{"compound": "osmium disulfide (OsS2)", "space_group": "Pnnm, no. 58", "system": "(100) slab, thickness t = 18.0 Å", "method": "LDA", "remark": "doubtful: it includes the strain energy of another functional's geometry", "surface formation energy [J m-2]": 2.53}
{"compound": "AlGa2InP4", "space_group": "Cm, no. 8", "system": "(010) slab, thickness t = 7.9 Å", "method": "SevenNet-l3i5 (machine-learned potential)", "surface formation energy [J m-2]": 0.64}
{"compound": "beta-Ga2O3", "space_group": "C2/m", "system": "(100) surface, 6.0 Å film", "method": "PBE", "remark": "doubtful: it includes the strain energy of another functional's geometry", "surface formation energy [J m-2]": 0.40}
{"compound": "Ga2LiRu", "space_group": "Fm-3m, no. 225", "system": "(110) slab, thickness t = 6.4 Å", "method": "PBE", "surface formation energy [J m-2]": 1.03}
{"compound": "MoPt2", "space_group": "Immm, no. 71", "system": "(001) slab, thickness t = 12.4 Å", "method": "PBEsol", "surface formation energy [J m-2]": 2.68}
{"compound": "zirconium titanate (ZrTiO4)", "space_group": "P2/c, no. 13", "system": "(001) slab, thickness t = 12.7 Å", "method": "r2SCAN", "surface formation energy [J m-2]": 1.17}
{"compound": "Mo3Ta2", "space_group": "Fmmm, no. 69", "system": "(010) slab, thickness t = 4.6 Å", "method": "EAM (force field)", "surface formation energy [J m-2]": 2.08}
{"compound": "cesium lead bromide (CsPbBr3)", "space_group": "Pnma, no. 62", "system": "(010) slab, thickness t = 6.7 Å", "method": "revPBE", "remark": "doubtful: it includes the strain energy of another functional's geometry", "surface formation energy [J m-2]": 0.02}
{"compound": "B1 lead selenide", "system": "(001) slab, thickness t = 18.6 Å", "method": "r2SCAN", "remark": "doubtful: it includes the strain energy of another functional's geometry", "surface formation energy [J m-2]": 0.22}
{"compound": "fcc indium", "system": "(110) slab, thickness t = 10.1 Å", "method": "LDA", "remark": "doubtful: it includes the strain energy of another functional's geometry", "surface formation energy [J m-2]": 0.49, "observed": "In (I4/mmm): mean surface energy = 0.63 J/m² (generally measured just below the melting point)"}
{"compound": "NbMoAs2", "space_group": "P21/m", "system": "(010) surface, 6.9 Å film", "method": "PBE", "surface formation energy [J m-2]": 1.57}
{"compound": "C2SiTa", "space_group": "R3m, no. 160", "system": "(11-20) slab, thickness t = 9.6 Å", "method": "PBEsol", "surface formation energy [J m-2]": 2.05}
{"compound": "Al3As3BiGa", "space_group": "R3m, no. 160", "system": "(11-20) slab, thickness t = 4.1 Å", "method": "PBEsol", "surface formation energy [J m-2]": 0.50}
{"compound": "cubic cadmium sulfide", "space_group": "F-43m, no. 216", "system": "(110) slab, thickness t = 18.7 Å", "method": "r2SCAN", "remark": "doubtful: it includes the strain energy of another functional's geometry", "surface formation energy [J m-2]": 0.46}
{"compound": "hafnium titanate (HfTiO4)", "space_group": "Pmn2_1, no. 31", "system": "(100) slab, thickness t = 5.8 Å", "method": "vdW-DF-cx", "remark": "doubtful: it includes the strain energy of another functional's geometry", "surface formation energy [J m-2]": 0.47}
{"compound": "Cu2InO4Sc", "space_group": "P-3m1, no. 164", "system": "(11-20) slab, thickness t = 4.8 Å", "method": "LDA", "surface formation energy [J m-2]": 1.23}
{"compound": "β-NOTa", "system": "(001) slab, thickness t = 7.7 Å", "method": "PBE", "surface formation energy [J m-2]": 1.53}
{"compound": "2H-aluminum phosphide", "system": "(10-10) slab, thickness t = 13.4 Å", "method": "PBE+D3(BJ)", "remark": "doubtful: it includes the strain energy of another functional's geometry", "surface formation energy [J m-2]": 1.04}
{"compound": "AsCoLi", "space_group": "P4/nmm, no. 129", "system": "(100) slab, thickness t = 5.6 Å", "method": "MACE-MPA-0 (machine-learned potential)", "surface formation energy [J m-2]": 1.09}
{"compound": "Ge2TiZr", "space_group": "P-6m2, no. 187", "system": "(11-20) slab, thickness t = 7.9 Å", "method": "PBE", "surface formation energy [J m-2]": 1.76}
{"compound": "tetragonal germanium dioxide", "system": "(101) slab, thickness t = 12.1 Å", "method": "PET-OMAD-S (machine-learned potential)", "surface formation energy [J m-2]": 1.62}
{"compound": "B1 hafnium carbide", "system": "(001) slab, thickness t = 9.3 Å", "method": "PBE", "surface formation energy [J m-2]": 1.75, "observed": "HfC (phase not stated): mean surface energy = 2.13 J/m² (1723 K, multiphase equilibrium)"}
{"compound": "Ga3Al2AsSb4", "space_group": "Imm2", "system": "(100) surface, 6.4 Å film", "method": "LDA", "remark": "doubtful: it includes the strain energy of another functional's geometry", "surface formation energy [J m-2]": 0.74}
{"compound": "silicon carbide (SiC)", "space_group": "P6_3/mmc, no. 194", "system": "(10-10) slab, thickness t = 9.9 Å", "method": "r2SCAN+rVV10", "remark": "doubtful: it includes the strain energy of another functional's geometry", "surface formation energy [J m-2]": 3.65, "observed": "SiC (phase not stated): mean surface energy = 2.8 J/m² (ceramic)"}